DFT results

Calculations on melt-quenched amorphous Sb0.6S0.32As0.08 with r²SCAN+rVV10 (remark: a learned potential made the glass; this method failed its lab check; its conductivities tend to be low) yield a κ at room temperature in the Allen-Feldman model of 0.169 W/(m K) and an α(300 K) of 0.125 mm²/s.
With r²SCAN+rVV10, we obtain for melt-quenched amorphous In0.54Sn0.4Si0.06O1.73 (remark: a learned potential made the glass; this method failed its lab check; its conductivities tend to be low) a κ at room temperature in the Allen-Feldman model of 0.770 W/(m K) and an α(300 K) of 0.315 mm²/s.
With r²SCAN+rVV10, we obtain for melt-quenched amorphous Si0.35Al0.28B0.2Mg0.17O1.59 (remark: a learned potential made the glass; this method failed its lab check; its conductivities tend to be low) a κ at room temperature in the Allen-Feldman model of 0.923 W/(m K) and an α(300 K) of 0.456 mm²/s.
With r²SCAN+rVV10, we obtain for amorphous In56Zn28Al16 oxide (remark: a learned potential made the glass; this method failed its lab check; its conductivities tend to be low) a κ at room temperature in the Allen-Feldman model of 0.767 W/(m K) and an α(300 K) of 0.301 mm²/s.